Relaxed structures from a DFT study of an N vacancy near the interface of pseudomorphic Al0.5Ga0.5N on GaN(0001)

They can include metastable forms and reference structures, such as a clean host or a free molecule. Learned potentials proposed many of the starting structures, and made any amorphous part.

A periodic cell (Al80Ga240N319, charge +3), relaxed in HSE06:
639
Lattice="12.7344 11.0283 0 -12.7344 11.0283 0 0 0 25.6158" pbc="T T T"
N 0.002 1.84 0.721
Ga 3.178 3.674 0.737
N -4.781 4.594 0.673
N -1.595 4.598 0.721
N 1.556 4.613 0.655
N 4.799 4.61 0.712
N -6.37 7.347 0.673
N -3.184 7.354 0.72
N -0.006 7.355 0.676
N 3.184 7.353 0.722
N 6.365 7.354 0.677
N -11.143 10.106 0.721
N -7.961 10.104 0.676
N -4.774 10.111 0.719
N -1.597 10.111 0.673
N 1.594 10.112 0.719
N 4.771 10.11 0.675
N 7.962 10.113 0.718
N 11.139 10.109 0.675
N -9.554 12.828 0.655
N -6.368 12.867 0.722
N -3.188 12.865 0.674
N 0.001 12.868 0.719
N 3.181 12.866 0.674
N 6.368 12.868 0.719
N 9.549 12.865 0.674
N -4.776 15.623 0.677
N -1.588 15.624 0.717
N 1.59 15.622 0.674
N 4.775 15.624 0.718
N -3.182 18.382 0.72
N -0.003 18.376 0.674
N 3.185 18.38 0.72
Ga -3.203 3.67 1.315
Ga -0.019 3.671 1.316
Ga -4.783 6.427 1.322
Ga -1.596 6.441 1.332
Ga 1.581 6.455 1.302
Ga 4.782 6.459 1.318
Ga -9.547 9.182 1.332
Ga -6.364 9.176 1.315
Ga -3.177 9.194 1.336
Ga -0.008 9.202 1.315
Ga 3.187 9.208 1.337
Ga 6.363 9.202 1.316
Ga 9.552 9.194 1.336
Ga -11.157 11.934 1.316
Ga -7.947 11.928 1.302
Ga -4.76 11.944 1.337
Ga -1.593 11.947 1.323
Ga 11.126 11.939 1.323
Ga 1.597 11.957 1.338
Ga 4.768 11.951 1.324
Ga 7.958 11.953 1.336
Ga -6.343 14.699 1.318
Ga -3.176 14.698 1.315
Ga 0.009 14.707 1.337
Ga 3.178 14.702 1.325
Ga 6.366 14.707 1.337
Ga -4.774 17.463 1.319
Ga -1.587 17.461 1.336
Ga 1.586 17.454 1.324
Ga 4.779 17.459 1.337
Ga -0.015 20.205 1.315
N -3.201 3.667 3.282
N -0.007 3.665 3.287
N -4.773 6.428 3.287
N -1.586 6.433 3.298
N 1.596 6.446 3.28
N 4.772 6.45 3.289
N -9.55 9.195 3.298
N -6.353 9.179 3.282
N -3.178 9.192 3.296
N -0.001 9.208 3.282
N 3.185 9.188 3.299
N 6.363 9.209 3.282
N 9.547 9.193 3.296
N -11.156 11.947 3.287
N -7.946 11.944 3.28
N -1.593 11.95 3.287
N 4.771 11.949 3.288
N 11.143 11.948 3.29
N -4.777 11.95 3.299
N 1.595 11.951 3.296
N 7.959 11.952 3.295
N -6.355 14.694 3.289
N -3.171 14.695 3.282
N 0.006 14.705 3.295
N 3.181 14.706 3.288
N 6.364 14.705 3.295
N -4.783 17.459 3.291
N -1.595 17.458 3.295
N 1.588 17.462 3.288
N 4.778 17.464 3.296
N -0.02 20.208 3.282
Ga -4.792 4.594 3.931
Ga -1.666 4.602 3.931
Ga -6.362 7.336 3.931
Ga -3.196 7.357 3.929
Ga -0.042 7.414 3.936
Ga 6.409 7.414 3.936
Ga -11.175 10.041 3.931
Ga -7.928 10.041 3.935
Ga -4.766 10.105 3.93
Ga -1.596 10.123 3.932
Ga 1.593 10.124 3.93
Ga 4.772 10.126 3.933
Ga 7.962 10.123 3.929
Ga 11.132 10.106 3.933
Ga -3.174 12.861 3.934
Ga 0.002 12.869 3.927
Ga 3.184 12.873 3.931
Ga 6.361 12.869 3.927
Ga 9.542 12.862 3.933
Ga -4.701 15.632 3.936
Ga -1.576 15.621 3.928
Ga 1.595 15.622 3.93
Ga 4.77 15.621 3.927
Ga -3.175 18.386 3.929
Ga -0.005 18.365 3.931
Ga 3.182 18.364 3.928
Ga -0.023 1.825 3.953
Ga 3.182 7.379 3.954
Ga -6.346 12.853 3.953
Ga 1.238 4.802 4.071
Ga 5.13 4.801 4.068
Ga -9.549 12.456 4.07
N -0.002 1.837 5.895
N -4.775 4.596 5.886
N -1.589 4.593 5.882
N 1.585 4.599 5.898
N 4.781 4.599 5.897
N -6.367 7.353 5.886
N -3.183 7.351 5.885
N 0.003 7.351 5.885
N 3.182 7.354 5.896
N 6.363 7.351 5.885
N -11.144 10.113 5.882
N -7.96 10.113 5.884
N -4.776 10.108 5.886
N -1.593 10.109 5.887
N 1.59 10.109 5.886
N 4.775 10.11 5.888
N 7.958 10.109 5.885
N 11.142 10.109 5.887
N -9.551 12.859 5.898
N -6.367 12.865 5.896
N -3.184 12.867 5.888
N -0.002 12.867 5.885
N 3.183 12.867 5.887
N 6.366 12.867 5.885
N 9.55 12.867 5.887
N -4.779 15.622 5.885
N -1.594 15.624 5.884
N 1.591 15.625 5.886
N 4.774 15.625 5.885
N -3.187 18.379 5.885
N -0.001 18.381 5.886
N 3.182 18.383 5.884
Ga -3.196 3.673 6.533
Ga 3.183 3.676 6.527
Ga -4.777 6.432 6.529
Ga -1.599 6.437 6.534
Ga -9.552 9.181 6.534
Ga -6.359 9.181 6.533
Ga -3.182 9.189 6.529
Ga -0.002 9.203 6.534
Ga 3.182 9.211 6.536
Ga 6.368 9.203 6.534
Ga 9.546 9.189 6.529
Ga -4.759 11.937 6.537
Ga -1.587 11.949 6.529
Ga 7.952 11.949 6.529
Ga 11.125 11.938 6.536
Ga 1.591 11.954 6.527
Ga 4.774 11.954 6.527
Ga -3.172 14.702 6.534
Ga 0.002 14.704 6.527
Ga 3.183 14.706 6.526
Ga 6.362 14.704 6.527
Ga -4.77 17.466 6.535
Ga -1.592 17.46 6.528
Ga 1.591 17.459 6.527
Ga 4.774 17.458 6.527
Ga -0.009 20.21 6.533
Ga -0.036 3.655 6.568
Ga 1.593 6.474 6.568
Ga 4.773 6.474 6.568
Ga -11.18 11.927 6.568
Ga -7.924 11.928 6.568
Ga -6.334 14.683 6.568
N -3.182 3.677 8.481
N -0.001 3.675 8.496
N 3.183 3.676 8.461
N -4.775 6.434 8.479
N -1.591 6.432 8.483
N 1.592 6.433 8.495
N 4.773 6.433 8.497
N -9.552 9.193 8.483
N -6.369 9.192 8.481
N -3.185 9.19 8.482
N 0 9.188 8.482
N 3.182 9.189 8.486
N 6.366 9.189 8.482
N 9.549 9.19 8.482
N -11.145 11.948 8.496
N -7.959 11.948 8.495
N -4.777 11.947 8.486
N -1.593 11.947 8.48
N 1.59 11.946 8.482
N 4.775 11.947 8.479
N 7.958 11.947 8.482
N 11.142 11.948 8.484
N -6.369 14.703 8.497
N -3.187 14.705 8.482
N -0.002 14.705 8.481
N 3.183 14.705 8.479
N 6.366 14.705 8.481
N -4.778 17.461 8.482
N -1.594 17.462 8.482
N 1.591 17.463 8.479
N 4.774 17.463 8.481
N 0 20.22 8.481
Ga -0.01 1.833 9.143
Ga -4.779 4.596 9.121
Ga -1.602 4.598 9.136
Ga 1.591 4.596 9.134
Ga 4.774 4.595 9.137
Ga -6.368 7.35 9.122
Ga -3.189 7.352 9.126
Ga -0.008 7.358 9.133
Ga 3.181 7.361 9.143
Ga 6.374 7.358 9.133
Ga -11.145 10.099 9.135
Ga -7.959 10.101 9.133
Ga -4.776 10.106 9.128
Ga -1.593 10.112 9.123
Ga 1.588 10.113 9.127
Ga 4.776 10.114 9.125
Ga 7.957 10.111 9.126
Ga 11.141 10.107 9.125
Ga -9.551 12.866 9.134
Ga -6.361 12.861 9.144
Ga -3.18 12.867 9.125
Ga -0.001 12.867 9.123
Ga 3.183 12.869 9.119
Ga 6.364 12.867 9.123
Ga 9.547 12.867 9.125
Ga -4.767 15.628 9.133
Ga -1.591 15.623 9.124
Ga 1.592 15.623 9.119
Ga 4.772 15.622 9.121
Ga -3.183 18.381 9.126
Ga 0 18.378 9.122
Ga 3.181 18.376 9.124
N -0.004 1.837 11.088
N -4.774 4.596 11.072
N -1.594 4.594 11.084
N 1.595 4.595 11.077
N 4.769 4.592 11.082
N -6.366 7.354 11.072
N -3.187 7.35 11.079
N 0.001 7.352 11.079
N 3.18 7.35 11.088
N 6.367 7.352 11.079
N -11.146 10.109 11.084
N -7.959 10.111 11.078
N -4.78 10.108 11.08
N -1.591 10.11 11.073
N 1.588 10.107 11.08
N 4.776 10.11 11.075
N 7.955 10.107 11.079
N 11.143 10.111 11.075
N -9.55 12.87 11.076
N -6.371 12.865 11.088
N -3.184 12.868 11.075
N -0.004 12.865 11.077
N 3.184 12.867 11.071
N 6.364 12.865 11.077
N 9.552 12.868 11.075
N -4.776 15.625 11.079
N -1.597 15.622 11.078
N 1.592 15.625 11.071
N 4.772 15.622 11.076
N -3.188 18.379 11.079
N 0 18.383 11.072
N 3.18 18.38 11.078
Ga -3.19 3.674 11.725
Ga -0.001 3.678 11.719
Ga 3.18 3.675 11.735
Ga -4.78 6.431 11.721
Ga -1.593 6.435 11.717
Ga 1.587 6.432 11.73
Ga 4.777 6.435 11.719
Ga -9.55 9.188 11.716
Ga -6.37 9.187 11.725
Ga -3.182 9.191 11.712
Ga -0.004 9.191 11.725
Ga 3.184 9.195 11.716
Ga 6.364 9.191 11.725
Ga 9.55 9.191 11.712
Ga -11.142 11.947 11.719
Ga -7.963 11.944 11.73
Ga -4.772 11.947 11.717
Ga -1.594 11.946 11.722
Ga 4.771 11.948 11.721
Ga 7.958 11.949 11.711
Ga 11.136 11.944 11.727
Ga 1.592 11.95 11.71
Ga -6.366 14.706 11.719
Ga -3.185 14.703 11.725
Ga 0.001 14.706 11.709
Ga 3.18 14.703 11.719
Ga 6.367 14.706 11.709
Ga -4.777 17.461 11.728
Ga -1.591 17.462 11.71
Ga 1.588 17.459 11.72
Ga 4.776 17.461 11.709
Ga -0.005 20.215 11.725
N -3.214 3.659 13.687
N 0.031 3.694 13.667
N 3.152 3.659 13.693
N -4.807 6.416 13.684
N 1.561 6.414 13.691
N 4.804 6.449 13.667
N -1.562 6.451 13.665
N -9.521 9.209 13.665
N -6.399 9.174 13.687
N -3.154 9.208 13.662
N -0.031 9.172 13.687
N 3.213 9.207 13.665
N 6.336 9.172 13.687
N 9.58 9.208 13.662
N -7.991 11.931 13.69
N -1.623 11.93 13.684
N 4.744 11.93 13.684
N 11.112 11.93 13.688
N -11.112 11.966 13.667
N -4.747 11.965 13.665
N 1.621 11.965 13.66
N 7.989 11.965 13.661
N -6.339 14.723 13.667
N -3.216 14.687 13.687
N 0.029 14.722 13.659
N 3.152 14.687 13.682
N 6.397 14.722 13.659
N -4.807 17.444 13.689
N 1.56 17.444 13.683
N -1.562 17.48 13.661
N 4.805 17.48 13.66
N -0.031 20.202 13.687
Ga 0.001 1.839 14.288
Al -4.779 4.595 14.268
Ga -1.591 4.597 14.286
Al 1.589 4.595 14.277
Ga 4.777 4.597 14.291
Al -6.37 7.351 14.268
Ga -3.184 7.354 14.283
Al -0.003 7.352 14.272
Ga 3.185 7.354 14.288
Al 6.365 7.352 14.273
Ga -11.141 10.11 14.286
Al -7.961 10.108 14.272
Ga -4.774 10.11 14.284
Al -1.594 10.109 14.269
Ga 1.593 10.112 14.283
Al 4.773 10.11 14.27
Ga 7.961 10.111 14.282
Al 11.14 10.108 14.27
Al -9.553 12.865 14.277
Ga -6.365 12.868 14.288
Al -3.185 12.866 14.27
Ga 0.002 12.868 14.28
Al 3.181 12.866 14.266
Ga 6.368 12.868 14.28
Al 9.547 12.866 14.27
Al -4.777 15.623 14.273
Ga -1.589 15.625 14.281
Al 1.59 15.623 14.266
Ga 4.776 15.625 14.279
Ga -3.181 18.382 14.283
Al -0.002 18.379 14.268
Ga 3.185 18.38 14.282
N 0.028 1.855 16.245
N -4.809 4.577 16.162
N -1.563 4.611 16.242
N 1.56 4.576 16.173
N 4.802 4.611 16.248
N -6.401 7.334 16.163
N -0.032 7.333 16.167
N 6.333 7.333 16.168
N -3.156 7.369 16.239
N 3.211 7.368 16.245
N -11.115 10.127 16.242
N -7.992 10.092 16.167
N -4.748 10.126 16.239
N -1.625 10.091 16.163
N 1.619 10.126 16.239
N 4.742 10.091 16.164
N 7.987 10.126 16.238
N 11.109 10.091 16.164
N -9.584 12.849 16.173
N -3.217 12.848 16.164
N 3.15 12.848 16.161
N 9.517 12.848 16.164
N -6.341 12.883 16.245
N 0.028 12.883 16.237
N 6.395 12.883 16.237
N -4.81 15.604 16.168
N -1.564 15.64 16.238
N 1.558 15.605 16.161
N 4.803 15.64 16.236
N -3.156 18.397 16.239
N -0.033 18.362 16.163
N 3.211 18.397 16.238
Ga -3.196 3.671 16.805
Al 0.004 3.68 16.808
Ga 3.173 3.671 16.815
Ga -4.786 6.428 16.804
Al -1.589 6.437 16.802
Ga 1.581 6.428 16.811
Al 4.78 6.437 16.807
Al -9.547 9.191 16.802
Ga -6.376 9.184 16.805
Al -3.179 9.193 16.801
Ga -0.01 9.187 16.805
Al 3.188 9.196 16.802
Ga 6.357 9.187 16.805
Al 9.554 9.193 16.801
Al -11.138 11.95 16.808
Ga -7.969 11.941 16.811
Al -4.769 11.95 16.802
Ga -1.601 11.943 16.805
Ga 4.765 11.944 16.804
Ga 11.13 11.941 16.805
Al 1.596 11.952 16.8
Al 7.962 11.951 16.8
Al -6.362 14.708 16.807
Ga -3.192 14.699 16.805
Al 0.005 14.708 16.799
Ga 3.173 14.699 16.803
Al 6.37 14.708 16.799
Ga -4.784 17.457 16.806
Al -1.587 17.464 16.8
Ga 1.582 17.455 16.804
Al 4.779 17.464 16.8
Ga -0.011 20.212 16.805
N 0.034 3.697 18.707
N -1.56 6.454 18.697
N 4.809 6.451 18.707
N -9.518 9.208 18.697
N -3.15 9.21 18.697
N 3.217 9.212 18.697
N 9.583 9.21 18.697
N -11.108 11.967 18.707
N -4.741 11.967 18.698
N 1.625 11.968 18.695
N 7.991 11.967 18.696
N -6.336 14.726 18.707
N 0.033 14.724 18.694
N 6.4 14.724 18.694
N -1.559 17.481 18.696
N 4.808 17.481 18.695
N -3.217 3.658 18.765
N 3.151 3.658 18.783
N -4.808 6.415 18.765
N 1.559 6.414 18.776
N -6.399 9.171 18.766
N -0.032 9.173 18.766
N 6.335 9.173 18.766
N -7.993 11.929 18.776
N -1.624 11.93 18.765
N 4.743 11.93 18.764
N 11.109 11.929 18.766
N -3.215 14.686 18.765
N 3.151 14.686 18.763
N -4.807 17.444 18.767
N 1.559 17.443 18.764
N -0.033 20.2 18.766
Ga 0.003 1.84 19.328
Al -4.784 4.592 19.328
Ga -1.59 4.602 19.328
Al 1.585 4.593 19.339
Ga 4.783 4.601 19.337
Al -6.374 7.347 19.328
Ga -3.179 7.358 19.329
Al -0.01 7.353 19.328
Ga 3.19 7.363 19.327
Al 6.365 7.353 19.329
Ga -11.136 10.108 19.328
Al -7.965 10.101 19.328
Ga -4.768 10.112 19.329
Al -1.599 10.108 19.329
Ga 1.598 10.117 19.328
Al 4.77 10.109 19.329
Ga 7.966 10.116 19.329
Al 11.135 10.105 19.329
Al -9.557 12.862 19.339
Ga -6.356 12.868 19.327
Al -3.188 12.863 19.329
Ga 0.008 12.872 19.328
Al 3.177 12.865 19.328
Ga 6.373 12.872 19.328
Al 9.542 12.863 19.328
Al -4.777 15.623 19.328
Ga -1.582 15.628 19.328
Al 1.586 15.62 19.328
Ga 4.782 15.627 19.328
Ga -3.174 18.386 19.329
Al -0.006 18.375 19.328
Ga 3.191 18.382 19.329
N -4.813 4.575 21.224
N -6.403 7.33 21.224
N -0.04 7.336 21.225
N 6.335 7.336 21.225
N -7.994 10.084 21.225
N -1.629 10.091 21.224
N 4.74 10.091 21.225
N 11.107 10.088 21.225
N -3.218 12.847 21.225
N 3.148 12.847 21.223
N 9.514 12.847 21.224
N -4.807 15.605 21.225
N 1.557 15.603 21.223
N -0.036 18.359 21.224
N 0.025 1.853 21.295
N -1.567 4.615 21.294
N 1.559 4.574 21.251
N 4.803 4.612 21.322
N -3.156 7.37 21.294
N 3.213 7.375 21.295
N -11.114 10.122 21.294
N -4.746 10.126 21.295
N 1.62 10.129 21.294
N 7.989 10.128 21.294
N -9.586 12.849 21.251
N -6.334 12.882 21.295
N 0.03 12.885 21.293
N 6.396 12.885 21.293
N -1.561 15.641 21.293
N 4.804 15.641 21.292
N -3.153 18.398 21.294
N 3.213 18.396 21.294
Al -0.011 3.674 21.847
Ga 1.578 6.446 21.842
Al 4.782 6.453 21.846
Al -11.151 11.939 21.847
Ga -7.956 11.929 21.842
Al -6.348 14.702 21.846
Ga -3.201 3.67 21.852
Ga 3.173 3.671 21.858
Ga -4.787 6.426 21.853
Al -1.592 6.438 21.855
Al -9.547 9.187 21.855
Ga -6.374 9.178 21.853
Al -3.179 9.193 21.856
Ga -0.012 9.192 21.853
Al 3.188 9.203 21.855
Ga 6.358 9.192 21.853
Al 9.554 9.193 21.856
Al -4.764 11.947 21.855
Ga -1.599 11.944 21.854
Ga 4.764 11.946 21.854
Ga 11.125 11.938 21.852
Al 1.596 11.954 21.856
Al 7.96 11.952 21.856
Ga -3.187 14.698 21.853
Al 0.007 14.707 21.856
Ga 3.173 14.699 21.854
Al 6.369 14.707 21.856
Ga -4.782 17.459 21.853
Al -1.587 17.463 21.856
Ga 1.582 17.453 21.854
Al 4.779 17.462 21.856
Ga -0.014 20.207 21.852
N 0.014 3.691 23.75
N -11.124 11.953 23.75
N -3.224 3.656 23.818
N -4.809 6.412 23.818
N 1.552 6.434 23.812
N -1.559 6.455 23.758
N 4.814 6.475 23.752
N -9.517 9.207 23.758
N -6.397 9.165 23.819
N -3.148 9.211 23.756
N -0.036 9.178 23.819
N 3.218 9.216 23.757
N 6.334 9.178 23.819
N 9.584 9.21 23.756
N -7.98 11.913 23.812
N -1.625 11.93 23.817
N 4.74 11.93 23.818
N 11.104 11.926 23.819
N -4.738 11.966 23.757
N 1.627 11.97 23.755
N 7.992 11.97 23.755
N -6.313 14.718 23.752
N -3.212 14.684 23.819
N 0.037 14.725 23.755
N 3.149 14.685 23.817
N 6.399 14.725 23.755
N -4.809 17.443 23.821
N 1.557 17.441 23.818
N -1.558 17.48 23.756
N 4.81 17.48 23.756
N -0.039 20.194 23.819
N 3.149 3.657 23.911
Al 1.528 4.628 24.326
Ga 4.846 4.637 24.31
Al -9.555 12.795 24.326
Ga -0.009 1.834 24.368
Al -4.787 4.593 24.385
Ga -1.609 4.603 24.372
Al -6.371 7.343 24.385
Ga -3.186 7.357 24.376
Al -0.017 7.367 24.382
Ga 3.185 7.373 24.37
Al 6.377 7.368 24.384
Ga -11.145 10.09 24.372
Al -7.957 10.088 24.382
Ga -4.768 10.108 24.375
Al -1.598 10.113 24.385
Ga 1.595 10.121 24.376
Al 4.772 10.116 24.386
Ga 7.966 10.118 24.375
Al 11.135 10.104 24.385
Ga -6.351 12.859 24.37
Al -3.182 12.864 24.385
Ga 0.006 12.872 24.377
Al 3.18 12.868 24.387
Ga 6.369 12.872 24.377
Al 9.541 12.864 24.385
Al -4.758 15.626 24.384
Ga -1.579 15.626 24.376
Al 1.59 15.62 24.387
Ga 4.778 15.624 24.378
Ga -3.174 18.385 24.377
Al -0.004 18.372 24.386
Ga 3.188 18.374 24.377
